[r²SCAN on r²SCAN+rVV10 geometries] uncovered (111) face of CoSi₂ with a terminal silicon–cobalt–silicon trilayer, surface Si atom (bonded to 3 Co, and to N of the adsorbate; 0.1 Å above the adsorbate-free surface's top heavy atom) beside intact adsorbed SiH3(NMe2), coverage 0.91 per nm² (remark: at best metastable, as a reacted form is lower): ground-state partial charge on Si from Bader analysis = 0.84 e, Si Bader charge (core-hole state, incl. hole charge) = 0.00 e
[DLPNO-CCSD(T)/CBS//B3LYP-D4 plus ωB97M-V/SMD solvation] Si-O bond breaking by H₃PO₄ in the water-solvated Si(CH₃)(OH)₂-OSiH₃ cluster model of a low-permittivity organosilicate, no further explicit waters, etchant at 1 mol/L, direct path with no adduct (remark: this method missed its lab check; the change with temperature is unreliable): log10 k (Eyring, per bond, k in s⁻¹, 80 °C, 1 M etchant) = -4.1, log10 k (Eyring, per bond, k in s⁻¹, 160 °C, 1 M etchant) = -2.7
[LAK on r²SCAN geometries] InGaZnO₄ (amorphous, quench rate = 270 K/ps), O atom (bonded to 2 In and 1 Ga; 3.90 Å from the defect) at an O vacancy with one H 4.0 Å away (charge +1; as H on metal; the missing O was bonded to 1 In and 2 Zn; the metals nearest to the vacant site are Zn at 1.8 Å, In at 2.2 Å, Zn at 2.3 Å, In at 2.8 Å and Ga at 3.1 Å) (remark: such values missed their lab check; a learned potential made the glass; includes a lasting rearrangement of the glass): C_Q(¹⁷O) = 3.52 MHz
[rev-vdW-DF2] CH3 adsorbed on Ru/Si-terminated CsCl-type RuSi(110) precovered with 2.1 tmm per nm², 0.97 nm² cell, tmm: trimethylenemethane (remark: this method missed its lab check on clean surfaces): ΔE_ads (negative for stable adsorption) = -1.90 eV, ΔE_ads relative to the clean surface (positive = weaker adsorption) = -0.06 eV
[r²SCAN on r²SCAN+rVV10 geometries] bare, unpassivated (-111) surface of the monoclinic polymorph of ZrO₂, As atom (bonded to 3 H, and to Zr of the surface) of intact adsorbed AsH3, coverage 0.75 per nm²: ground-state partial charge on As from Bader analysis = 0.70 e, As Bader charge (core-hole state, incl. hole charge) = 0.56 e, Bader electron gain ΔN of the adsorbate in response to core ionization (overestimates the transferred charge) = 0.16
[DFT (r2SCAN)] amorphous In-Ga-Zn oxide (In:Ga:Zn = 2:1:3), O vacancy (charge +2) (remark: not checked against measurements; a learned potential made the glass; without the cell's charged background, about 0.2 eV higher per unit of positive charge; with the core hole its sign may differ; some sites include a lasting rearrangement of the glass): mean of 30 per-site averages of the initial-state O 1s XPS binding energy shift for oxygen within 4 Å of the defect, with respect to the same atoms in its absence = 0.18 eV, O 1s core-level shift ΔE_B in the initial-state approximation, averaged over all O within 4 Å of the defect and referenced to those atoms without the defect (lowest value among 30 sites) = -0.25 eV, defect-induced change in the average initial-state 1s binding energy of the same oxygen atoms within 4 Å of the defect (maximum across 30 sites) = 0.43 eV
[DD-PBE0 on HSE06 geometries] ordered Hf₀.₅Zr₀.₅O₂ (Pc), complex formed by a titanium-for-hafnium substitution and an interstitial hydrogen atom, polar orthorhombic phase, Hf and Zr in alternate (001) planes, charge -2, spin 1/2, about C1 symmetry, nucleus: Zr with 7 O at 2.05 to 2.25 Å, 3.42 Å from the atom with the most spin: integrated spin magnetization in the atom's Voronoi volume = 0.002 electrons
[r²SCAN+rVV10] amorphous SiO₂ surface model (OH coverage = 4.1 nm⁻²), band of the antisymmetric Si-O stretch of O bonded to two Si (mixed with the O-C stretch of CH3 bonded to O; one mode per cell) at the reacting site after the step O-H* + SiPh(OMe)3 → O-SiPh(OMe)2* + MeOH, 1.5 nm² cell (remark: one small patch, and a learned potential made the glass; the product may have lower forms): average interatomic distance in the bonds that stretch = 1.639 angstrom, Cartesian force constant of the bonded pair projected onto the bond axis = 22.9 eV/Å², share of the assigned vibration in the band = 63 %
[r²SCAN+rVV10] Al₃O₃N in non-crystalline form, one Kr atom, at one cell's bottleneck, centred 2 Å from the nearest atom of the undisturbed glass, closest contact Kr to Al 2.44 Å, at the transition state (remark: a learned potential made the glass; bonds of the glass change; what the saddle joins is unconfirmed; the top is approximate, as no saddle converged): net atomic charge on Kr (Bader) = -0.09 e, largest single-atom displacement of the glass network = 1.42 angstrom, strain energy E_strain of the host glass = 2.52 eV, strain energy remaining after removal of the gas = 0.34 eV
[PBE0-D3(BJ)] gaseous Zn(C2H5)2: zinc-carbon bond length (central atom to ligand atom) = 1.941 angstrom, IAO atomic charge at the Zn center = 1.14 e, q(Zn) from Bader analysis, central atom = 0.80 e
[HSE06 (partly with r²SCAN force constants) + T-matrix and Boltzmann transport] bixbyite indium oxide (Ia-3), nickel-for-indium substitution, S6-symmetric In site, charge -1, 2 unpaired electrons, no free-carrier scattering, 1e20 defects/cm³ (remark: the same calculation in r2SCAN missed its lab check on dopants that give free carriers; leaves out scattering by the defect's spin or reorientation): LTC at room temperature with the defect modelled solely by its mass difference ΔM = 12.5 W/m-K
[HSE06 on r²SCAN geometries] amorphous In-Ga-Zn oxide (In:Ga:Zn = 5:1:3), O atom (bonded to 1 In and 2 Ga; 3.13 Å from the defect) at interstitial H (charge +1; as a hydroxyl; nearest metals In at 2.5 Å, Ga at 2.5 Å, Zn at 2.9 Å, In at 2.9 Å and In at 3.1 Å) (remark: such values missed their lab check; a learned potential made the glass; includes a lasting rearrangement of the glass): C_Q(¹⁷O) = 5.43 MHz
[RPBE//rev-vdW-DF2] HF(ads) → F(ads) + H(ads) on Ru(0001) with 11.8 F atoms per nm² preadsorbed, 1.02 nm² cell (remark: not checked against measurements; an adsorbed state may be short-lived): reaction energy for separately adsorbed reactants and products = 1.09 eV
[DFT (r2SCAN)] molybdenum (Mo) (Im-3m), ordered alloy with ruthenium at a site fraction x = 1/16 on the molybdenum sublattice, neutral Mo15Ru cell of symmetry Pm-3m, in tension along [100], other stresses relaxed: true stress σ at a tensile strain of 1% = 3.77 GPa, true stress σ at a tensile strain of 2.5% = 9.07 GPa, true stress σ at a tensile strain of 5% = 16.7 GPa, true stress σ at a tensile strain of 7.5% = 22.6 GPa, true stress σ at a tensile strain of 10% = 26.6 GPa, true stress σ at a tensile strain of 11.2% = 27.6 GPa
[DFT (r2SCAN)] hexagonal hafnium (Hf) (P6₃/mmc), vacancy-assisted indium migration, on Hf's site, paired with a vacancy of Hf: magnetic moment of In at the transition state = 0 Bohr magnetons, V_rel (saddle point) = -6.4 Å³, minimum In-Hf distance at the transition state = 2.91 angstrom
[r²SCAN on HSE06 geometries] 4H-SiC (P63mc), C on Si's site next to F on C's site, 4H polytype, charge +2, spin 1/2, on the hexagonal site of Si and the quasi-cubic site of C, about Cs symmetry, nucleus: Si with 4 C at 1.87 to 1.92 Å, 2.69 Å from the atom with the most spin, mean of 2 alike: integrated spin magnetization in the atom's Voronoi volume = 0.037 electrons